Simulation summary

PbCdSe₂ (space group R3m), Sb_Se defect (3-fold site), 1 in 14
functional: r2SCAN+rVV10
calculated largest Eg near the Fermi energy: 0.488 eV
calculated energy gap between occupied and unoccupied states: 0.000 eV

Mg₅LaAg₄ (space group P4/mmm), v_La⁰ defect, 40-atom cell
functional: DFT (PBEsol)
density of states within about 0.4 eV of the Fermi energy: 0.398 states/eV per atom

(100)-oriented SrMgZnGe₂ surface (space group I-4m2), 4.4 Å film
functional: DFT (PBEsol)
work function Φ: 3.1 eV

Sc₂InN₃ (space group C2/c), v_Sc⁰ defect (site 1 of 2), 36-atom cell, from the pure elements
functional: DFT-LDA
remark: doubtful: it includes the strain energy of another functional's geometry
defect formation enthalpy ΔHf: 9.8 eV

Ni₆TiSi₃Ge (space group Amm2)
functional: vdW-DF-C09
density of states within about 0.4 eV of the Fermi energy: 0.553 states/eV per atom

Zr2Ta2NbFe (space group C2/m)
functional: MACE-MPA-0 (machine-learned potential)
incompressibility: 143 GPa

FeB-type TiB, Br_B defect, 1 in 16
functional: r2SCAN-L
density of states within about 0.4 eV of the Fermi energy: 0.487 states/eV per atom

(10-10)-oriented YRh₂Sn surface (space group P6₃/mmc), 11.5 Å film
functional: N12
density of states within about 0.2 eV of the Fermi energy: 0.737 states/eV per atom

Ca₂AlCrF₁₀ (space group P-1)
functional: DFT (PBEsol)
average volume per atom: 14 Å³ per atom

Mo₃NiB₃ (space group Cmcm), Cr_Mo defect (15-fold site), 1 in 18
functional: SevenNet-l3i5 (machine-learned potential)
ΔE_sub: 0.5 eV

(11-20)-oriented AgInSn surface (space group R3m), 6.7 Å film
functional: HSE12s
calculated E_gap: 0.0 eV

CaP₃, (110)-oriented film, about 11 Å thick
functional: vdW-DF2
density of states within about 0.2 eV of the Fermi energy: 0.410 states/eV per atom

Mn₂InTaO₆ (space group R3)
functional: vdW-DF-C09
calculated largest Eg near the Fermi energy: 1.345 eV
calculated energy gap between occupied and unoccupied states: 1.345 eV

Ba₂Sc₂Sb₂P (space group I4/mmm)
functional: MACE-MPA-0 (machine-learned potential)
average volume per atom: 32 Å³ per atom

RbTl₄AgO₂S (space group P4/mmm)
functional: MACE-MPA-0 (machine-learned potential)
remark: doubtful: the cell and its end members may not have kept one structure
enthalpy of mixing ΔH_mix from the P4/mmm end members Rb₅AgO₂S and Tl₅AgO₂S: -12.43 meV/atom

Ca₃FeO₄ (space group Pm-3m)
functional: r2SCAN meta-GGA
remark: doubtful: the run may have ended in a false, metastable or unconverged electronic or spin state
density of states within about 0.4 eV of the Fermi energy: 0.397 states/eV per atom
spin polarisation near the Fermi level: -100 %